Simulation summary

r2SCAN+rVV10 gives a reorganized amorphous Al2O3 surface with OH termination after HCl adsorption to a coverage of 0.9 nm⁻² (1.11 nm² surface cell) (remark: a rebuilt layer, which a real surface needn't reach; from a provisional projection; one patch of a glass that a learned potential made) a baseline mean ICOHP per surviving O–Al back bond, prior to modification, surface O that goes on to bond 1 added H of -5.24 eV and a back-bond strength as mean ICOHP after modification, intact O–Al bonds of surface O bonded to 1 added H of -5.07 eV.